{"formula": "C15H16Cl4S2Sn", "sg": "C2/c", "xc": "r2SCAN+rVV10 shifted to the HSE06 gap", "computed absorption threshold measured from the band-gap energy [eV]": 0.10, "E_onset (direct absorption, α = 10/μm) [eV]": 2.75, "α_direct at λ = 589 nm [per μm]": 0.00, "ideal solar conversion efficiency of a 0.5 micron thick PV cell without phonon-assisted absorption [%]": 9.4}
{"formula": "Mg4AgIn3", "sg": "P4/mmm, No. 123", "xc": "DFT-r2SCAN", "Ag 4d partial density of states at the Fermi level per eV per Ag atom": 0.028, "In 5s partial density of states at the Fermi level per eV per In atom": 0.12, "In 5p partial density of states at the Fermi level per eV per In atom": 0.42}
{"formula": "Y2MnIr3Si4", "sg": "P-4m2, No. 115", "xc": "DFT-r2SCAN", "cell volume per atom [Å3/atom]": 16.7}
{"formula": "RbTl(SO4)2", "sg": "R32, No. 155", "xc": "DFT-r2SCAN", "cell volume per atom [Å3/atom]": 15.0}
{"formula": "HfMnAl", "sg": "Imma, No. 74", "xc": "DFT-r2SCAN", "average Bader charge of Hf [e]": 1.05, "average Bader charge of Mn [e]": -0.93, "average Bader charge of Al [e]": -0.11}
{"formula": "TlCoAsCl6", "sg": "P312", "xc": "r2SCAN+U+rVV10", "electron density-of-states effective mass [m_e]": 10, "electron effective density of states (Nc) at room temperature [cm^-3]": 8.2e+20, "energy offset of the next same-spin conduction band [eV]": 0.51, "absolute energy difference between the majority- and minority-spin conduction band edges [eV]": 0.66, "effective hole mass [m_e]": 1.7, "hole DOS effective mass [m_e]": 1.1}
{"formula": "LaCrWO6", "sg": "P-31c, No. 163", "xc": "r2SCAN+U", "cell volume per atom [Å3/atom]": 13.3}
{"formula": "Cu2Br13", "sg": "P-1, No. 2", "xc": "r2SCAN+rVV10", "Bader volume averaged over Cu sites [Å³]": 14.5, "Bader volume averaged over Br sites [Å³]": 32.9}
{"formula": "Ca4Mg3Ga", "sg": "P4/mmm, No. 123", "xc": "DFT-r2SCAN", "L*": 82, "redness (a*)": 0.00, "CIE b*": 5, "C*ab": 5}
{"formula": "LaCo4Sn6", "sg": "I-42m, No. 121", "xc": "DFT-r2SCAN", "magnetisation μ0M [T]": 0.12, "spin polarization at the Fermi level [%]": -7}
{"formula": "ZnTe", "sg": "Cmcm, No. 63", "xc": "r2SCAN+rVV10", "elastic shear modulus [GPa]": 21.9, "Young's modulus (Y) [GPa]": 55.3, "Poisson's ratio": 0.26, "density ρ [g/cm^3]": 6.60, "hydrostatic bulk modulus [GPa]": 30.5, "universal elastic anisotropy index": 2.0, "expt.": "ZnTe (F-43m): shear modulus 23.5 GPa, Poisson's ratio 0.3, density 5.65 g/cm³, bulk modulus 52 GPa; ZnTe (zincblende, F-43m): Young's modulus 64 GPa (isotropic polycrystal average)"}
{"formula": "La2Ru2Sn2N", "sg": "C2/m", "xc": "DFT-r2SCAN", "remark": "metallic, and in good metals electrons carry most of the heat", "bulk-to-shear modulus ratio": 2.21, "P-wave velocity VP [km/s]": 4.27, "transverse elastic wave velocity vt [km/s]": 2.27, "vm [km/s]": 2.54, "characteristic Debye temperature Θ [K]": 270, "minimal lattice thermal conductivity (k_min) [W/(m·K)]": 0.63}